DFT results

When Tl2SiF6 (Fm-3m) (-2% biaxial strain in the (111) plane) is calculated with PBEsol, the energy relative to the unstrained cell is 1.321 meV/atom and the mean in-plane stress, positive in tension is -0.594 GPa. When cubic perovskite RbZnF3 ([110], [001] shear strain component = +1.5%) is calculated with PBEsol, the energy relative to the unstrained cell is 0.368 meV/atom and the shear stress is 0.573 GPa. When willemite-II Si3N4 (uniaxial strain ε = +1.6% along [001]) is calculated with PET-MAD-S 1.6+D3(BJ) (machine-learned potential), the energy relative to the unstrained cell is 1.788 meV/atom and the uniaxial stress, positive in tension is 3.854 GPa. When rhombohedral Cs2Zn3ZrF12 (R-3m) (+3.6% biaxial strain in (0001), no Poisson relaxation) is calculated with LDA, the energy relative to the unstrained cell is 15.51 meV/atom and the mean in-plane stress, positive in tension is 4.083 GPa. We ran PET-MAD-S 1.6+D3(BJ) (machine-learned potential) on rhombohedral Sb2SSeTe (R3m) (-2.25% biaxial strain in (0001), no Poisson relaxation) and found that its energy relative to the unstrained cell is 9.178 meV/atom and its mean in-plane stress, positive in tension is -2.425 GPa. We ran PET-OMat-S (machine-learned potential) on a 2D sheet of NbWS2Se2 (+1% uniaxial strain along the shortest lattice vector, other dimensions fixed) and found that its energy relative to the unstrained cell is 1.119 meV/atom and its uniaxial stress, positive in tension is 1.038 N/m. When tetragonal Mo5Ge3 (I4/mcm) (biaxially strained by +1.6% in the (001) plane) is calculated with PBEsol (remark: doubtful: it includes the strain energy of another functional's geometry), the energy relative to the unstrained cell is 22.85 meV/atom. We ran PET-OMat-S (machine-learned potential) on zinc blende CdS (uniaxial strain ε = +2% along [001]) and found that its energy relative to the unstrained cell is 1.074 meV/atom and its uniaxial stress, positive in tension is 0.647 GPa.